formula & symmetry & system & method & remark & result \\
\hline
ScInN2 & R-3m, No. 166 & (10-10) in-plane biaxial strain of -2% & WC & - & theoretical lowest direct bandgap 2.404 eV \\
ScVSi2 & Pmn21 & - & PET-OMat-S (machine-learned potential) & without LO-TO splitting & highest Γ-point phonon frequency 419 1/cm \\
KGe2Br5 & I4/mcm, No. 140 & - & GGA-PBE & - & orientationally averaged effective hole mass (harmonic average) 2.146 mₑ \\
SnGeS2 & P4/mmm, No. 123 & - & rSCAN & - & V/N 22 Å3/atom \\
Sc2Pt3Si2 & Pbam, No. 55 & (010) in-plane biaxial strain of +0.75% & GGA-PBE & - & longest Pt–X distance (X = first-shell neighbor) 2.556 Å; relative change in the (010) interplanar spacing -0.499 % \\
Co5NiGe3Si3 & Imm2, No. 44 & - & WC & - & magnetization M 0.2 μB per atom \\
ZnSnO2 & P4mm, No. 99 & - & DFT-LDA & - & effective mass of electrons 0.48 mₑ \\
Cu3PSb & Pmm2, No. 25 & - & r²SCAN+D3(BJ) & - & DOS near EF (about ±0.2 eV) 0.337 states/eV per atom \\
Fe3Pb2 & R-3m, No. 166 & - & EAM (force field) & without LO-TO splitting & highest Γ-point phonon frequency 241 1/cm \\
Li4NbO4 & I4/m, No. 87 & - & GGA-PBE & - & V/N 11 Å3/atom \\
BaZnC2O6 & R-3m, No. 166 & - & PBEsol+D3(BJ) & - & V/N 12 Å3/atom \\
Pt3Ni3P2 & P-4m2 & - & r²SCAN & - & DOS near EF (about ±0.2 eV) 0.839 states/eV per atom \\